Calculated properties

| crystal | space group | case | functional | remark | result | observed |
|---|---|---|---|---|---|---|
| BaY$_{3}$Ru | Pmma, No. 51 | (001) surface, film thickness 19.9 Å | BLYP | - | work function φ 0.94 eV | - |
| HfCu$_{4}$Zn$_{4}$ | I4/mmm, No. 139 | (100) surface, film thickness 8.4 Å | PET-MAD-S 1.6 (machine-learned potential) | - | E$_{surf}$ 1.63 J m⁻² | - |
| Ba$_{4}$SbTe$_{2}$Br | I4/mmm, No. 139 | - | OFR2 | - | calculated minimum direct energy gap 0.727 eV | - |
| TiVMn2S8 | P-1 | - | PET-OMat-S (machine-learned potential) | doubtful: it includes the strain energy of another functional's geometry | E$_{mix}$ (ref. TiMnS$_{4}$ and VMnS$_{4}$, both C2/m) 3.413 meV atom⁻¹ | - |
| wurtzite-stannite Cu$_{2}$ZnSnS$_{4}$ | - | Ta-for-Sn substitution, 1 of 4 replaced | PBE0 | - | calculated ε(lowest unoccupied) − ε(highest occupied) 1.218 eV; net spin magnetization integrated over the cell 1 Bohr magnetons; maximum local spin moment 0.563 Bohr magnetons | - |
| InGa$_{5}$N$_{6}$ | C2, No. 5 | (100) surface, film thickness 14.6 Å | r²SCAN | - | CBM depth below vacuum 4.47 eV | - |
| Ta$_{5}$Al$_{3}$ | Cmmm, No. 65 | W-for-Ta substitution (site 1 of 3), 1 of 20 replaced | GGA-PBEsol | - | density of states within about 0.4 eV of the Fermi energy 0.574 states/eV per atom | - |
| BaScAuS$_{3}$ | P2$_{1}$/m, No. 11 | (010) surface, film thickness 3.9 Å | r²SCAN | - | calculated minimum direct energy gap 3.026 eV | - |
| L13 Pt$_{3}$Cu | - | neutral Pt monovacancy (next to 4 Cu and 8 Pt), 32-atom supercell | r²SCAN+D3(BJ)-ATM | - | density of states within about 0.4 eV of the Fermi energy 0.907 states/eV per atom | - |
| Ga$_{3}$PAs$_{2}$ | Cmc2$_{1}$, No. 36 | (110) surface, film thickness 11.6 Å | GGA-PBEsol | - | E$_{surf}$ 0.65 J m⁻² | - |
| LaRuPdSi$_{2}$ | I-4m2, No. 119 | (100) surface, film thickness 12.3 Å | r²SCAN+SOC | - | density of states within about 0.2 eV of the Fermi energy 0.439 states/eV per atom | - |
| Sr$_{2}$MgIr$_{4}$Sb$_{3}$ | P-4m2, No. 115 | neutral Mg-on-Sb antisite defect (4-fold site), 30-atom cell, chemical potentials of the pure elements | HSE | doubtful: it includes the strain energy of another functional's geometry | ΔE$_{f}$ 1.13 eV | - |
| Zn$_{3}$Ru$_{2}$OsF$_{18}$ | P3, No. 143 | - | SevenNet-0 (machine-learned potential) | - | θ$_{D}$^el 237.8 K | - |
| Co$_{3}$Si | Cmcm, No. 63 | - | r²SCAN+SOC | - | density of states within about 0.2 eV of the Fermi energy 0.435 states/eV per atom; maximum local spin moment 1.840 Bohr magnetons; maximum on-site orbital magnetic moment (absolute value) 0.068 Bohr magnetons | - |
| BaIrRhB$_{2}$ | I-4m2, No. 119 | (100) surface, film thickness 7.8 Å | LDA | - | work function φ 3.97 eV | - |
| anti-bixbyite Mg$_{3}$N$_{2}$ | - | Be-for-Mg substitution, 1 of 24 replaced | MACE-MPA-0 (machine-learned potential) | - | energy of substitution 0.47 eV | - |
| BaNb$_{4}$O$_{6}$ | P4/mmm, No. 123 | - | r²SCAN | - | a-axis lattice constant 4.192 Å; lattice parameter c 8.215 Å | a = 4.182, c = 8.213 Å (X-ray diffraction) |
| Ti$_{3}$Sn | Pm-3m, No. 221 | Bi-for-Sn substitution, 1 of 8 replaced | vdW-DF2 | - | density of states within about 0.4 eV of the Fermi energy 1.633 states/eV per atom | - |
| Pd$_{2}$Ag$_{2}$Al | I4/mmm, No. 139 | (110) surface, film thickness 8.2 Å | HSEsol | doubtful | density of states within about 0.2 eV of the Fermi energy 0.213 states/eV per atom | - |
| Al$_{6}$AsSb$_{5}$ | C2, No. 5 | (100) surface, film thickness 6.4 Å | HSE | - | ionization potential 5.47 eV | - |
| In2GaP3 | P21 | Al substituting for Ga, 1 in 4 | HSE | doubtful: it includes the strain energy of another functional's geometry | energy of substitution -0.49 eV | - |
| K$_{2}$Ag$_{2}$GeS$_{4}$ | Fddd, No. 70 | - | r²SCAN | - | a-axis lattice constant 6.378 Å; lattice constant b 13.38 Å; lattice parameter c 21.07 Å | - |
| cinnabar-phase CdTe | - | Hg-for-Cd substitution, 1 of 12 replaced | GGA-PBEsol | - | energy of substitution 0.48 eV | - |
| NbSeS | Cm, No. 8 | - | rVV10 | - | a-axis lattice constant 5.955 Å; lattice constant b 3.437 Å; lattice parameter c 12.65 Å; ρ 5.298 g/cm3; mean nearest-neighbour distance 2.571 Å; average distance from Se to its 3 nearest neighbors 2.626 Å | - |